First-principles data

Task: estimate the r²SCAN result for the Sr<sub>Ca</sub> defect (15-fold site) in hexagonal calcium nickel phosphide Ca<sub>2</sub>Ni<sub>12</sub>P<sub>7</sub> (P-6) (1/4 substitution).
Answer: energy of substitution 0.82 eV

Task: estimate the r²SCAN result for the (010) surface plane of orthorhombic Mn<sub>3</sub>Fe<sub>2</sub>Co intermetallic (Cmm2) (7.9 Å thick layer).
Answer: net magnetization 3.20 μB/atom

Q: What does MACE-MPA-0 (machine-learned potential) give for the Va<sub>Ta</sub> (q = 0) defect in cubic potassium barium tantalum oxide KBaTa<sub>2</sub>O<sub>6</sub> (Fm-3m) (vs. pure elements, 30 atoms/cell)?
A: The formation enthalpy is 7.70 eV.

Task: estimate the r²SCAN result for tetragonal nickel germanide Ni<sub>3</sub>Ge(100) surface (I4/mmm) (9.0 Å thick layer).
Answer: WF 4.78 eV

Q: What does r2SCAN+SOC give for monoclinic In<sub>3</sub>Bi<sub>2</sub>SbTe<sub>9</sub> (Cm)?
A: The calculated E<sub>g</sub> is 0.00 eV.

Task: estimate the MS1 result for the (10-10) surface plane of hexagonal NbIrIn intermetallic (P-62m) (20.0 Å thick layer) (remark: doubtful: it includes the strain energy of another functional's geometry).
Answer: surface energy 2.15 J/m^2

Task: estimate the HSE12s result for the (0001) surface of Ta2Mo3 (R-3m) (18.5 Å film).
Answer: WF 3.73 eV

Task: estimate the rev-vdW-DF2 result for a neutral Cl-on-Br antisite in WCl3Br (Immm) (30-atom cell, from the pure elements).
Answer: formation enthalpy -0.29 eV

Task: estimate the GGA-PBEsol result for cubic BiMg<sub>6</sub>SbN (F-43m).
Answer: formation energy from the elements -0.39 eV/atom

Q: What does r2SCAN+SOC give for P substituting for O (site 2 of 4) in CaYO4 (Cm) (6.25% P)?
A: The average DOS within approximately ±0.4 eV of the Fermi level is 0.485 states/eV per atom.

Task: estimate the SevenNet-0 (machine-learned potential) result for the In<sub>Sr</sub> defect (6-fold site) in tetragonal Sr<sub>3</sub>SiO<sub>5</sub> (strontium oxyorthosilicate) (P4/ncc) (1/12 substitution).
Answer: energy of substitution 3.87 eV

Task: estimate the BEEF-vdW result for the Au<sub>Si</sub> defect in tetragonal yttrium disilicide (1/20 substitution).
Answer: average DOS within approximately ±0.4 eV of the Fermi level 0.405 states/eV per atom

Task: estimate the HSE06+D3 result for an isolated sheet of rhombohedral MgTe (magnesium telluride) (R-3m) (2 monolayers).
Answer: VBM depth below vacuum 6.29 eV

Task: estimate the r²SCAN result for the Va<sub>O</sub> (q = 0) defect in cubic radium iridium nickel oxide Ra<sub>2</sub>IrNiO<sub>6</sub> (Fm-3m) (vs. pure elements, 30 atoms/cell).
Answer: formation enthalpy 3.03 eV

Q: What does r²SCAN give for the Te<sub>Se</sub> (q = 0) defect in rhombohedral ScKSeTe (R3m) (28 atoms per supercell)?
A: The mean outward displacement of first-shell atoms from the defect site is 0.093 Å and the maximum change in position of a host atom is 0.141 Å.

Task: estimate the GGA-PBEsol result for the Ir<sub>Al</sub> (q = 0) defect in cubic LiNbIrAl intermetallic (F-43m) (32 atoms per supercell) (remark: doubtful: the moment doesn't fit the electron count, so bands are partly filled on this k-mesh).
Answer: total magnetic moment per cell 2.777 μ_B and largest local magnetic moment (spin contribution) 0.841 μ_B